Computed values

We ran HSE06 on the (001) surface of KAlS2 [C2/c] (5.1 Å film) (remark: doubtful: the cells may differ in a second way, such as a distortion that only some of them made, so their differences needn't come from the stated change) and found that its ionization energy is 5.7 eV. When a carbon-for-nitrogen substitution (site 3 of 7) in monoclinic YSc5InN7 [Cm] (1/28 substitution) is calculated with PBEsol (remark: doubtful), the theoretical widest gap near the Fermi level is 0.420 eV. When a neutral gallium vacancy in cubic Fe2GaAl [Fm-3m] (32 atoms per supercell) is calculated with PBEsol, the density of states within about 0.4 eV of the Fermi level is 1.006 states/eV per atom, the spin polarisation near the Fermi level is -32.54 % and the largest spin moment on one atom is 1.730 μB. When a neutral palladium vacancy (next to 3 Ca and 6 In) in trigonal CaPdIn [P31m] (relative to the pure elements, supercell of 27 atoms) is calculated with MACE-MPA-0 (machine-learned potential), the formation energy is 1.6 eV. When a carbon-for-boron substitution in cubic yttrium hexaboride [Pm-3m] (1/24 substitution) is calculated with PET-OMat-S (machine-learned potential), the substitution energy is 1.2 eV. When tetragonal CaPdPtGe2 [I-4m2] is calculated with PBEsol (remark: without LO-TO splitting), the highest zone-center phonon frequency is 244 cm-1. We ran PBEsol on a nickel-for-cobalt substitution in trigonal Co2In3 [P-3m1] (1/12 substitution) and found that its density of states within about 0.4 eV of the Fermi level is 0.956 states/eV per atom, its spin polarisation near the Fermi level is -17.61 % and its largest spin moment on one atom is 0.414 μB. When AgHg2InSeS3 [Cm] is calculated with PET-MAD-S 1.6 (machine-learned potential), the formation energy is -0.4 eV/atom. When a tetragonal triuranium silicide(101) slab (4.8 Å thick film) is calculated with r2SCAN, the mean distance to the nearest neighbour is 2.663 Å, the distance between the film's outermost nuclei is 2.954 Å and the shortest distance between two atoms is 2.565 Å. We ran r2SCAN on a tetragonal BeCu2I4(101) slab [I-42m] (5.3 Å thick film) and found that its electron affinity is 2.2 eV. We ran LDA on orthorhombic ScTi2N2 [Immm] and found that its density of states within about 0.2 eV of the Fermi level is 0.570 states/eV per atom. We ran HSE03 on a rhombohedral Sc4Pd2NiZn(11-20) slab [R-3m] (6.9 Å thick film) (remark: doubtful: it includes the strain energy of another functional's geometry) and found that its surface energy is 1.3 J/m2. When a (001) film of RbTiSe2 (about 8 Å thick (on the ordered crystal's own axes), with Te for the outermost Se) is calculated with SCAN+rVV10, the net magnetic moment is 0.2 μB/atom. When monoclinic silicon [P21/m] is calculated with N12-SX, the theoretical smallest direct gap is 0.876 eV. Experimentally, Si (phase not stated) has a smallest direct gap of 3.4 eV (4.2 K, at Γ point). When the (0001) surface of AlP3 [R-3m] (9.1 Å film) is calculated with LDA, the ionization energy is 5.7 eV. We ran r2SCAN on an orthorhombic Mn6Co5Pt(001) slab [Immm] (12.1 Å thick film) and found that its density of states within about 0.2 eV of the Fermi level is 0.704 states/eV per atom, its spin polarisation near the Fermi level is 46.74 % and its largest spin moment on one atom is 3.822 μB.